First-principles data

| Compound | Space group | Case | Functional | Remark | Result | observed |
|---|---|---|---|---|---|---|
| YTaO4 | P21 | neutral Y vacancy, 24-atom cell | HSE06@PBE | - | calculated widest band gap in the vicinity of the Fermi level 3.165 eV; calculated HOMO-LUMO gap 1.572 eV | undoped YTaO4 (phase not stated): optical gap 5.2 eV (luminescence excitation spectrum) |
| monoclinic GaTe | C2/m | sheet, 2 layers | PBE+D3 | doubtful: it includes the strain energy of another functional's geometry | cleavage energy E$_{cl}$ 0.5 J m-2 | - |
| Ba$_{2}$CoNiO$_{5}$ | P4/mmm | - | TPSS | - | D(E) averaged from about 0.4 eV below to about 0.4 eV above E$_{F}$ 0.667 states/eV per atom; spin polarization P close to the Fermi level -77.26 %; maximum local spin moment 2.469 μ_B | - |
| titania-II(100) surface | Pbcn | 6.9 Å slab | HSE03 | - | ionization energy 8.7 eV | TiO2 (phase not stated): ionisation energy 7.3 eV |
| MgZnO$_{2}$(110) surface | P4/mmm | 12.6 Å slab | PBE+U | doubtful: it includes the strain energy of another functional's geometry | surface energy per unit area 0.5 J m-2 | - |
| YLuSi$_{2}$O$_{7}$ | C2 | - | DFT-PBEsol | - | hole effective mass (harmonic mean over directions) 2.568 m_e; VRH shear modulus G 62.46 GPa; Hill-averaged Young's modulus 164.3 GPa; highest Γ-point phonon frequency of the simulation cell 1062 cm-1; mixing energy relative to Lu$_{2}$Si$_{2}$O$_{7}$ and Y$_{2}$Si$_{2}$O$_{7}$ in the C2/m structure -0.384 meV/atom | - |
| LiNbF$_{6}$ (lithium hexafluoroniobate) | R-3 | ruthenium dopant on a niobium site, 1 in every 4 substituted | DFT-PBEsol | - | cell length a 5.336 Å; c-axis lattice parameter 13.56 Å; ⟨d$_{NN}$⟩ (dopant site, 6-fold coordination) 1.871 Å; change in cell volume per atom -6.038 % | - |
| CoAgCu$_{3}$ | Imm2 | - | SevenNet-l3i5 (machine-learned potential) | - | bulk modulus B 128 GPa | - |